Calculations on Fr<sub>3</sub>Fe<sub>2</sub>Br<sub>8</sub> in No. 8 with HSE06 hybrid DFT yield a calculated energy band gap of 0.98 eV.

Calculations on Eu<sub>2</sub>TeBr<sub>2</sub> in No. 166 with HSE06 hybrid DFT yield a calculated smallest direct band-gap energy E<sub>g</sub>,dir of 2.40 eV.